First-principles data

Calculations on AlH3F* + RuOF3* → RuHOF3* + AlH2F* on Ru(0001) with RPBE//rev-vdW-DF2 (remark: this method puts whole depositions too far uphill) yield a reaction energy (each species adsorbed separately) of 0.55 eV.
With rev-vdW-DF2, we obtain for bond cleavage in adsorbed SiCl2N(C(CH3)(NCH(CH3)2))(CH(CH3)2) yielding the adsorbates SiClN(C(CH3)(NCH(CH3)2))(CH(CH3)2) and Cl on CoSi2(110) with mixed Co/Si termination (remark: not checked against measurements) a reaction energy (each species adsorbed separately) of -0.19 eV.
Calculations on the step Ta(C2H5)F4* + H* → TaF4* + C2H6* on Al3Ta(110) with Al termination with optB88-vdW//rev-vdW-DF2 (remark: this method puts whole depositions too far uphill) yield a reaction energy (each species adsorbed separately) of -0.61 eV.
Calculations on the reaction Mo(PhEt)2 → Mo(PhEt)* + PhEt* (Mo(PhEt)2 = bis(ethylbenzene)molybdenum) on pristine Mo(110) (1.12 nm² of surface per supercell) with r²SCAN+rVV10 (remark: not checked against measurements; a structure isn't fully relaxed) yield a reaction energy (from the separated reactants to the adsorbed products) of -5.14 eV.
Calculations on the reaction Al(CH3CH(CH2)CH3)(acac)* → Al(CH3CH(CH2)CH3)* + acac* on Al/Ni-terminated NiAl(110) (acac: acetylacetonate) with RPBE//rev-vdW-DF2 (remark: this method puts whole depositions too far uphill) yield a reaction energy (each species adsorbed separately) of 0.72 eV.
With optB88-vdW//r²SCAN+rVV10, we obtain for the reaction nPrCOOH → C4H7O2* + H* (by O-H scission, with the H going to the surface's N; nPrCOOH = butanoic acid) on TiN (100), bare (1.16 nm² of surface per supercell) (remark: not checked against measurements) a reaction energy (from the separated reactants to the adsorbed products) of -1.78 eV.
With r²SCAN+rVV10//rev-vdW-DF2, we obtain for CCHCHCHCC* dissociation into CCHCHCHC* and C* on Rh(211) (remark: not checked against measurements; the slab's lower magnetic state isn't used) a reaction energy (each species adsorbed separately) of -0.75 eV.
Calculations on the reaction O-H* + MoOCl4 → O-MoOCl3* + HCl at a full inhibitor layer of butylphosphonic acid (bound by BuPO3H2 + OH* → PC4H10O3* + H2O; 5.4 per nm²), less one molecule per cell, on a-Al2O3 slab with 7.2 surface OH per nm² (1.11 nm² of surface per supercell) with HSE06-D3(BJ)//r²SCAN+rVV10 (remark: not checked against measurements; one patch of a glass that a learned potential made; the reference layer relaxed to a lower form; the slab has a lower form) yield a reaction energy (from the separated reactants to the separated products) of 0.14 eV.
With r²SCAN+rVV10//rev-vdW-DF2, we obtain for IrF2* → IrF* + F* on Ir(111) (remark: this method puts whole depositions too far uphill) a reaction energy (each species adsorbed separately) of -0.38 eV.
With r²SCAN+rVV10, we obtain for the reaction AlMe3 → AlMe2* + Me* (AlMe3 = trimethylaluminium) at a full inhibitor layer of aniline (bound by aniline → C6H6N* + ½ H2; 2.0 per nm²) on pristine W(110) (1.48 nm² of surface per supercell) (remark: not checked against measurements) a reaction energy (from the separated reactants to the adsorbed products) of -1.81 eV.
Calculations on the reaction N-H* + HfI4 → N-HfI3* + HI at a full inhibitor layer of butanal (bound by butanal → C4H8O*; 0.9 per nm²) on amorphous Si3N4 with surface densities of 4.3 NH2 and 4.3 NH per nm² (1.16 nm² of surface per supercell) with r²SCAN+rVV10 (remark: not checked against measurements; its edge-sharing tetrahedra may be unusually reactive; one patch of a glass that a learned potential made; other bonds change too; the slab has a lower form) yield a reaction energy (from the separated reactants to the adsorbed products) of -1.89 eV and a reaction energy (from the separated reactants to the separated products) of -0.98 eV.
With rev-vdW-DF2//r²SCAN+rVV10, we obtain for the reaction Ru(PhEt)(Et-chd) → Ru(PhEt)* + Et-chd (Ru(PhEt)(Et-chd) = (1-ethyl-1,4-cyclohexadiene)(ethylbenzene)ruthenium) at a full inhibitor layer of (dimethylamino)trimethylsilane (bound by SiMe3(NMe2) + H* → SiC3H9* + C2H7N; 2.8 per nm²) on a-SiO2 slab with 4.1 surface OH per nm² (1.45 nm² of surface per supercell) (remark: not checked against measurements; one patch of a glass that a learned potential made; other bonds change too; the slab has a lower form) a reaction energy (from the separated reactants to the separated products) of 1.81 eV.
Calculations on the reaction CH2C(C)CH* → CH2CC* + CH* on N-terminated ε-TaN(10-11) with optB88-vdW//rev-vdW-DF2 (remark: not checked against measurements) yield a reaction energy (each species adsorbed separately) of -1.44 eV.
Calculations on the reaction PH3(g) → PH2* + H* (dissociative adsorption) at the two atoms of one dimer (bare Si and bare Si) on clean Si(001)-(2×1) with a single substitutional As in the top layer, at the nearest equivalent site not directly bonded to the reaction site (slab model with a 2.36 nm² lateral cell) with RPBE//r²SCAN+rVV10 (remark: not checked against measurements) yield a reaction energy (from the separated reactants to the product) of -1.83 eV.
With rev-vdW-DF2, we obtain for C2H4(a) → CH2CH(a) + H(a) on the (110) face of CsCl-prototype RuSi terminated by both Ru and Si (remark: not checked against measurements) a reaction energy (each species adsorbed separately) of 0.30 eV.
With r²SCAN+rVV10, we obtain for the reaction Cl* + H* → HCl(g) (recombinative desorption) at neighbouring atoms of two dimers in one row (Si-Cl and Si-H) on otherwise clean Si(001)-2×1 with in-plane strain ε∥ = −1.5% (slab model with a 2.29 nm² lateral cell) (remark: not checked against measurements; a state with two lone dangling bonds may have a lower, spin-polarized form) a reaction energy (to the separated products) of 2.72 eV.
With r²SCAN+rVV10//rev-vdW-DF2, we obtain for the reaction MoI4* + SiI3* → MoI3* + SiI4* on the Si-terminated Mo5Si3(110) surface (remark: this method puts whole depositions too far uphill) a reaction energy (each species adsorbed separately) of -2.20 eV.